an interfacial N dangling bond backed by three Ga, with F added, in Si3N4 on the polar faces of GaN (depth 1.0 Å in the GaN, N-polar (000-1) face against Si3N4, interface 2) was studied in hybrid DFT (HSE06) (remark: one site in one model; the passivant doesn't stay bonded at the defect; the defect moves or rebonds away from this site; its depth differs with its charge), where its net magnetic moment (spin only) in charge state -1 equals 1 μB, its F–Si bond length, the shortest bond of the F atom, in charge state -1 equals 1.701 Å, its intrinsic atomic orbital (IAO) partial charge of F in charge state -1 equals -0.57 e and its highest Hirshfeld atomic spin density, on N, q = -1 equals 0.73 μB. a near-interface V_Si at SiO2/4H-SiC(11-20) (in 4H-SiC, 6.8 Å from interface 1, site coordinated by 4 C) was studied in hybrid DFT (HSE06) (remark: one site in one model), where its net magnetic moment (spin only) in charge state -4 equals 0.00 μB and its smallest C-C interatomic distance across the vacant site (charge state -4) equals 3.32 Å. V_Si decorated with H near the a-SiO2/a-InGaZnO4 interface (1.8 Å deep in a-SiO2, measured from interface 1) was studied in hybrid DFT (HSE06) (remark: one site in one model; a broken-symmetry spin state), where its net magnetic moment (spin only) in charge state +2 equals 1 μB, its H–O bond length, the shortest bond of the H atom, in charge state +2 equals 0.997 Å, its intrinsic atomic orbital (IAO) partial charge of H in charge state +2 equals 0.41 e and its highest Hirshfeld atomic spin density, on O, q = +2 equals 0.94 μB. Within HSE06-D3(BJ) on r²SCAN+rVV10 geometries, one H atom on free-standing monolayer h-BN, 21.8° tilt grain boundary (pentagons and heptagons, B–B bonds) (final site on arrival from beneath the relaxed defect, whose faces are inequivalent and one called upper) is found to have a net spin magnetic moment μ_s of 1 μB. Within hybrid DFT (HSE06), a near-interface O vacancy with added NH, for a-Al2O3 on a-SiO2 (1.2 Å deep in a-Al2O3, measured from interface 1) (remark: one site in one model; the passivant doesn't stay bonded at the defect) is found to have a net magnetic moment (spin only) in charge state +3 of 1 μB and a highest Hirshfeld atomic spin density, on N, q = +3 of 0.62 μB. a Ga vacancy near the interface of Al2O3 on Ga-terminated GaAs(001) (9.0 Å into the GaAs from interface 2, the lower cation-terminated (001) face of GaAs against Al2O3, at a site bonded to 4 As) was studied in hybrid DFT (HSE06) (remark: one site in one model), where its net magnetic moment (spin only) in charge state -2 equals 1 μB, its smallest As-As interatomic distance across the vacant site (charge state -2) equals 3.49 Å and its highest Hirshfeld atomic spin density, on As, q = -2 equals 0.44 μB. an O vacancy with added N near the interface of Al2O3 on In0.5Ga0.5As(110) (0.3 Å into the amorphous Al2O3 from interface 1, the upper (110) face of In0.5Ga0.5As against Al2O3) was studied in hybrid DFT (HSE06) (remark: one site in one model), where its net magnetic moment (spin only) in charge state 0 equals 1 μB, its N–Al bond length, the shortest bond of the N atom, in charge state 0 equals 1.769 Å, its intrinsic atomic orbital (IAO) partial charge of N in charge state 0 equals -1.07 e and its highest Hirshfeld atomic spin density, on As, q = 0 equals 0.65 μB. Within hybrid DFT (HSE06), a Si dangling bond (backed by three O) with P in place of the Si near the interface of SiO2 on Si0.5Ge0.5(001) strained to Si (3.2 Å deep in a-SiO2, measured from interface 2) (remark: one site in one model) is found to have a net magnetic moment (spin only) in charge state 0 of 0.00 μB, a P–O bond length, the shortest bond of the P atom, in charge state 0 of 1.616 Å and an intrinsic atomic orbital (IAO) partial charge of P in charge state 0 of 1.31 e. Sn-site Re in free-standing 1T-SnS2 single layer was studied in hybrid DFT (HSE06) (remark: such sites, shapes and spins missed their lab check), where its net spin polarization N_↑ − N_↓ in the 0 charge state equals 3 μB, its shortest Re–S bond length, charge state 0 equals 2.43 Å, its Bader charge on Re (q = 0) equals 1.49 e, its net spin polarization N_↑ − N_↓ in the -1 charge state equals 2 μB, its shortest Re–S bond length, charge state -1 equals 2.40 Å and its Bader charge on Re (q = -1) equals 1.34 e. Within hybrid DFT (HSE06), an O vacancy with added NH near the interface of amorphous HfO2 on amorphous SiO2 (0.3 Å into the amorphous HfO2 from interface 1) (remark: one site in one model) is found to have a net magnetic moment (spin only) in charge state -2 of 0.00 μB. Within hybrid DFT (HSE06), P on S's site in free-standing monolayer WS2 (2H) under 2% biaxial compression (remark: such sites, shapes and spins missed their lab check) is found to have a net spin polarization N_↑ − N_↓ in the 0 charge state of 1 μB, a shortest P–W bond length, charge state 0 of 2.42 Å, a Bader charge on P (q = 0) of -0.49 e, a net spin polarization N_↑ − N_↓ in the -1 charge state of 0.0 μB, a shortest P–W bond length, charge state -1 of 2.43 Å and a Bader charge on P (q = -1) of -0.54 e. Within hybrid DFT (HSE06), a Si dangling bond (backed by three Si) with added SH near the interface of SiO2 on Si0.75Ge0.25(001) strained to Si (within Si0.75Ge0.25, 0.8 Å from interface no. 2) (remark: one site in one model; its depth differs with its charge) is found to have a net magnetic moment (spin only) in charge state 0 of 0.00 μB.